First-principles data

When Zn7S4Se3 (R3m) is calculated with GGA-PBEsol, the Debye temperature from elastic constants is 313.2 K.

When NbRhCo2 (P4/mmm) is calculated with HSE06 hybrid DFT, the Debye temperature from elastic constants is 558.1 K.

When NbRuRhAl (I-4m2) is calculated with HSE06 hybrid DFT, the Debye temperature from elastic constants is 472.9 K.

We ran GGA-PBEsol on BaHfSb2 (R-3m) and found that its Debye temperature from elastic constants is 201.8 K.

When HfZrAuAg (P4mm) is calculated with GGA-PBEsol, the Debye temperature from elastic constants is 275.7 K.

We ran GGA-PBEsol on NbSbO5 (P4/n) and found that its Debye temperature from elastic constants is 375.0 K.

We ran GGA-PBEsol on AgAlSiSe4 (I-4) and found that its Debye temperature from elastic constants is 240.4 K.

When MgCd3SeTe3 (Amm2) is calculated with PET-OMat-S (machine-learned potential), the Debye temperature from elastic constants is 164.4 K.